DFT results

DFT (r2SCAN) gives BaP8 (P-1, no. 2) a ΔEf of -0.27 eV per atom.
DFT (LDA) gives Ag5Y3 (P-62m, no. 189) a ΔEf of -0.30 eV per atom.
DFT (r2SCAN) predicts that Li2Ni12P7 (P-6) has a ΔEf of -0.61 eV per atom.
r2SCAN+rVV10 predicts that AlBeF5 (C2/c, no. 15) has a ΔEf of -3.74 eV per atom.